{"compound": "amorphous Al2O3 with 7.2 OH per nm²", "system": "reaction Ru(tmm)(CO)3 → Ru(tmm)(CO)2* + CO (Ru(tmm)(CO)3 = tricarbonyl(trimethylenemethane)ruthenium) at a full inhibitor layer of bis(dimethylamino)dimethylsilane (bound by SiMe2(NMe2)2 + H* → SiC4H12N* + C2H7N; 1.8 per nm²), 1.11 nm² cell, gas at 10 Pa", "method": "transition-state theory on optB88-vdW//r2SCAN+rVV10", "remark": "not checked against measurements; from a constrained structure, not a true saddle; one patch of a glass that a learned potential made; the slab has a lower form; with estimated vibrations", "log10(k/s⁻¹) from the adsorbed state at 250 °C": -10.0}
{"compound": "β-Si3N4(0001) with 6.0 OH and 6.0 NH per nm²", "system": "reaction N-H* + Hf(NMe2)4 → N-Hf(NMe2)3* + HNMe2 (Hf(NMe2)4 = tetrakis(dimethylamido)hafnium) at a full inhibitor layer of (dimethylamino)trimethylsilane (bound by SiMe3(NMe2) + H* → SiC3H9* + C2H7N; 2.0 per nm²), 1.50 nm² cell, gas at 10 Pa", "method": "transition-state theory on ωB97M-V//r2SCAN+rVV10", "remark": "not checked against measurements; from a constrained structure, not a true saddle; the slab has a lower form; with estimated vibrations", "log10(k/s⁻¹) from the adsorbed state at 250 °C": -40.5}
{"compound": "amorphous SiO2 with 4.1 OH per nm²", "system": "reaction O-H* + Hf(MeCp)2Me2 → O-Hf(MeCp)Me2* + MeCpH (Hf(MeCp)2Me2 = dimethylbis(methylcyclopentadienyl)hafnium), 1.45 nm² cell, gas at 10 Pa", "method": "transition-state theory on ωB97M-V//r2SCAN+rVV10", "remark": "r2SCAN+rVV10 missed its lab check on sticking probabilities; one patch of a glass that a learned potential made; the saddle may be that of another motion; the slab has a lower form; with estimated vibrations", "log10(k/s⁻¹) from the adsorbed state at 250 °C": -1.1}
{"compound": "bare Ru(0001)", "system": "reaction Hf(NMe2)4 → Hf(NMe2)3* + NMe2* (Hf(NMe2)4 = tetrakis(dimethylamido)hafnium) at a full inhibitor layer of acetic acid (bound by AcOH → C2H3O2* + ½ H2; 7.6 per nm²), less one molecule per cell,, 1.57 nm² cell, gas at 10 Pa", "method": "transition-state theory on optB88-vdW//r2SCAN+rVV10", "remark": "not checked against measurements; a surface atom is drawn up, over an unknown barrier; from a constrained structure, not a true saddle; with estimated vibrations", "log10(k/s⁻¹) from the adsorbed state at 250 °C": -38.2}